Calculated properties

formula & symmetry & functional & enthalpy of formation [eV per atom] \\
\hline
Ga1 Hg2 Pt3 & P6/mmm & r²SCAN & -0.36 \\
Cd6 In1 O8 & Fm3̄m & r²SCAN & -1.23 \\
Ba2 Hf1 S4 & I4/mmm & r²SCAN+rVV10 & -2.26 \\
TmCu3I6 & P-31m & r²SCANh & -0.84 \\
ordoñezite (ZnSb₂O₆) & - & HSE06 & -1.45 \\
As32 Ge7 Si8 Ti1 Zn16 & P4̄ & r²SCANh & -0.28 \\
ordered Sr₀.₂₅Ca₀.₇₅CuN & P4̄m2 & r²SCAN & -0.62 \\
As4 Ca1 Ge1 Na1 Sn3 & R3m & r²SCAN+rVV10 & -0.45 \\
Bi4 Cs1 Sn3 Ti9 & P6̄m2 & r²SCAN+rVV10 & -0.34 \\
Fe9 Mn3 Si4 & Amm2 & r²SCAN & -0.17 \\
NaIr2ZnGe2 & P4/nmm & r²SCAN+rVV10 & -0.32 \\
MgTiON & P4/nmm & r²SCAN & -2.44 \\